We ran DD-r2SCAN on a substitutional Pd impurity at the In site in InP (indium(III) phosphide) (net spin 3 μB at charge 0 and 2 μB at charge -1) (remark: the spin is unsure; such values missed their lab check) and found that its Franck–Condon relaxation energy in charge state 0 after a vertical transition from charge state -1 is 0.16 eV, its Huang–Rhys factor on the q = 0 potential energy surface, starting from the q = -1 structure is 11, its effective phonon energy ħΩ in charge state 0, along the 0/-1 configuration coordinate is 12 meV, its Franck–Condon relaxation energy in charge state -1 after a vertical transition from charge state 0 is 0.17 eV, its Huang–Rhys factor on the q = -1 potential energy surface, starting from the q = 0 structure is 12 and its effective phonon energy ħΩ in charge state -1, along the 0/-1 configuration coordinate is 13 meV. When a substitutional F impurity at the O site in alpha-aluminium oxide (R3̄c) (net spin 0 μB at charge +1 and 1 μB at charge 0) is calculated with r2SCAN (remark: one charge is never the lowest (negative U); one charge would lose its carrier to a band; from an extrapolated curve; such barriers missed their lab check, and real ones can be far lower), the classical barrier to electron trapping by the defect in charge state +1, from configuration-coordinate curves is 0.61 eV and the activation barrier for capture of an electron at charge +1, Marcus model is 0.63 eV. We ran LAK on r2SCAN geometries on Ge-doped GaSb (F-43m, 5.5×10²⁰ cm⁻³, 3.12% of Ga sites substituted) (periodic array of neutral dopants, at the undoped r2SCAN+rVV10 lattice, no spin-orbit coupling) (remark: not checked against measurements) and found that its no. of mobile electrons per dopant atom is 1. We ran PBEsol on HSE06 geometries on S on C's site next to Ti on Si's site in 4H-SiC (P63mc) (4H polytype, charge +1, spin 1/2, on the quasi-cubic site of C and the quasi-cubic site of Si, about Cs symmetry, nucleus: Si with 4 C at 1.84 to 1.94 Å, 2.7 Å from the atom with the most spin, mean of 2 alike) (remark: not fully relaxed) and found that its Voronoi atomic spin population ρ is 0.024 electrons. When the homogeneous gas-phase protolytic reaction between NbF₅ and HBr producing NbBrF₄ and HF is calculated with ωB97X-D3(BJ), the bond length r(Nb–F) (reactant 1, reacting bond) is 1.87 Å, the first-reactant Mayer bond order for the Nb–F bond that undergoes reaction is 0.93, the first reactant's Hirshfeld charge on niobium is 1.16 e, the R_H–Br (reacting bond in reactant 2) is 1.42 Å and the Mayer bond index for the H-Br bond that reacts in the second reactant is 0.99. When a substitutional Co impurity at the In site in c-indium sesquioxide (on the In site with 6 O neighbours at a mean 2.18 Å, net spin 4 μB at charge 0 and 3 μB at charge -1) is calculated with HISS (remark: the carrier changes its orbital on the way; a real capture probably passes through an excited state; the host also self-traps holes; from an extrapolated curve; such barriers missed their lab check, and real ones can be far lower), the classical barrier for hole capture at charge state -1 (configuration-coordinate diagram) is 0.32 eV. When zinc blende ZnO doped with Al on 4.17% of cation sites, charge-compensated by cation vacancies on 2.08% of cation sites (stress-free, one quasi-random Zn45Al2O48 cell) is calculated with r2SCAN+rVV10, the average QTAIM atomic charge of Zn is 1.28 e, the average QTAIM atomic charge of Al is 2.56 e and the average QTAIM atomic charge of O is -1.31 e. When zirconium solute at the Σ11[11̄0](332) symmetrical tilt grain boundary in face-centered cubic copper (most stable site, one solute atom per 1.20 nm²) is calculated with r2SCAN, the shortest Zr–Cu interatomic distance involving the solute is 2.61 Å, the Bader charge of solute Zr is 1.57 e and the Voronoi volume VV of solute Zr is 14.5 Å³. We ran r2SCAN+rVV10 on an O atom (in C4H13N2OSi; bonded to H and Si; accepting an H bond from O, donating an H bond to O) of the adsorbed product of the step O-SiH(NMe2)2* + H2O2 → O-Si(NMe2)2(OH)* + H2O (earlier: SiH(NMe2)3 binds at O-H and loses NMe2 as HNMe2) on α-cristobalite SiO₂(101) with 4.9 Q³ silanols/nm² (coverage 0.61 per nm²) (remark: the product may have lower forms) and found that its bonded O–H distance is 0.97 Å, its bonded O–Si distance is 1.65 Å, its H···A distance as acceptor A in O–H···A is 1.65 Å, its hydrogen-bond distance from the donated H to the O acceptor is 2.19 Å and its height along the surface normal, measured from the adsorbate-free slab's topmost heavy atom is 1.3 Å. We ran HSE06 on a substitutional Li impurity at the Al site in magnesium aluminum oxide spinel (Fd3̄m) and found that its zero-phonon transition energy for electron capture by the q = -1 defect is 5.38 eV, its lattice relaxation energy for electron capture by the -1 charge state is 1.31 eV, its average phonon energy ⟨ħω⟩ for electron trapping at a defect of charge -1 is 75 meV, its Huang–Rhys factor S (lower bound, electron capture, q = -1) is 17.6, its configuration-coordinate crossing-point barrier for electron capture by the -1 charge state is 3.15 eV and its emission peak energy for radiative electron capture in charge state -1 is 4.06 eV. We ran r2SCAN on an O atom (bonded to 3 In and 1 Ga; 2.70 Å from the defect) at interstitial H (charge -1; as H on metal; nearest metals In at 1.8 Å, In at 2.2 Å, Ga at 2.7 Å, Zn at 2.8 Å and Ga at 2.9 Å) in amorphous In-Ga-Zn-O (In:Ga:Zn = 2:1:2) (remark: such values missed their lab check; a learned potential made the glass; usually not the lowest form at this charge) and found that its ¹⁷O C_Q is -2.76 MHz and its asymmetry ηQ of the quadrupole coupling tensor is 0.76. When a Ga atom (with a share of the trapped electrons; neighbours O at 1.89, 1.91, 2.05 and 2.10 Å; nearest metal In at 3.05 Å; 1.62 Å from the defect) at an O vacancy (charge 0; the missing O was bonded to 3 In and 1 Ga; nearest metals Ga at 1.6 Å, In at 2.0 Å, In at 2.3 Å, In at 2.7 Å and Ga at 3.4 Å) in amorphous In-Ga oxide (In:Ga = 3:1) is calculated with LAK on r2SCAN geometries (remark: such values missed their lab check; a learned potential made the glass; it may ionize in a larger cell), the NQCC C_Q for Ga-71 is -14.8 MHz and the asymmetry ηQ of the quadrupole coupling tensor is 0.31. When an O atom (bonded to 4 In; 3.40 Å from the defect) at interstitial H (charge -1; as a hydroxyl; nearest metals Zn at 2.5 Å, Zn at 2.6 Å, Ga at 2.7 Å, In at 2.9 Å and Zn at 3.0 Å) in amorphous In-Ga-Zn oxide (In:Ga:Zn = 1:1:2) is calculated with HSE06 on r2SCAN geometries (remark: such values missed their lab check; a learned potential made the glass; metals trap two of the electrons, and in HSE06 such forms are almost never as stable as charge +1; includes a lasting rearrangement of the glass), the ¹⁷O C_Q is -2.57 MHz. When a substitutional Ga impurity at the Rh site in RhSi (rhodium monosilicide) (Pnma) is calculated with r2SCAN, the Bader charge on Ga is 0.42 e, the atomic magnetic moment of gallium is 0 μ_B, the V_rel is 4.3 Å³, the shortest Ga-Si interatomic distance is 2.49 Å and the shortest Ga-Rh interatomic distance is 2.70 Å. When an O vacancy near the interface of amorphous HfO2 on amorphous Al2O3 (4.1 Å into the amorphous HfO2 from interface 1, at a site bonded to 3 Hf) is calculated with HISS (remark: one site in one model; not converged with the cell's size; a lower structure may be missing; the same calculation in HSE06 missed its lab check), the effective correlation energy U (negative for negative-U behavior), charge state +1 is 0.20 eV. When OH⁻-induced splitting of Si(OSiH₃)F₂-OSiH₃ (SiO₂ model cluster) at its Si–O bond under aqueous conditions (1 further explicit water, etchant at 1 mol/L, associative path) is calculated with PBE0-D3(BJ)/SMD//B3LYP-D4 (remark: this method missed its lab check; with so few waters the separated reactants lie too high, so the etchant seems too reactive), the free energy of the pre-reaction complex with respect to the isolated reactants at 25 °C is 27.5 kJ/mol, the ΔG of the adduct intermediate with respect to the separate reactants at 25 °C is -74.8 kJ/mol, the G(TS2) − G(separated reactants) for Si–O bond breaking with H transfer at 25 °C is -15.7 kJ/mol and the Gibbs free energy change from the separated reactants to the product complex at 25 °C is -66.5 kJ/mol.